We ran r²SCAN on Na4RuH6 (R-3c) and found that its centre of the most intense infrared absorption band is 1286 cm^-1, its I_IR of the strongest band is 3841 km/mol, its summed IR intensity ΣI_IR is 10647 km/mol and its highest polar LO phonon frequency is 1441 cm^-1.
When WSeS (P-6m2) is calculated with r2SCAN+rVV10, the a-axis CTE at room temperature is 6.0 ppm/°C, the thermal expansion coefficient along the b axis at room temperature is 6.0 ppm/°C and the axial thermal expansivity α_c at room temperature is 9.5 ppm/°C.